Crystal, Symmetry, System, Functional, Mean outward shift of the defect site's first shell of neighbours [Å], Largest shift of a host atom [Å]
2H-SiC, P63mc, "neutral Si vacancy, 36-atom cell", DFT (PBE), 0.188, 0.201